Within DFT-PBEsol, ordered Sc0.5Al0.25Ga0.25N (Pm, monoclinic) (superlattice, 1/1 stacking) is found to have an average distance from Al to its 4 nearest neighbors of 1.920 angstrom and an average distance from Ga to its 4 nearest neighbors of 1.961 angstrom. Within DFT-HSE06, ordered CuAl0.5Ga0.5S2 (P2221, orthorhombic) (superlattice, 2/2 stacking) is found to have an average distance from Al to its 4 nearest neighbors of 2.261 angstrom. Within DFT-HSE06, AlGaSSe2 (Pmm2) (2 + 2 superlattice) is found to have an average distance from Al to its 4 nearest neighbors of 2.378 angstrom. ordered RbAl0.5Ga0.5S2 (Pm, monoclinic) (superlattice, 2/2 stacking) was studied in DFT-HSE06, where its average distance from Al to its 4 nearest neighbors equals 2.252 angstrom and its average distance from Ga to its 4 nearest neighbors equals 2.284 angstrom.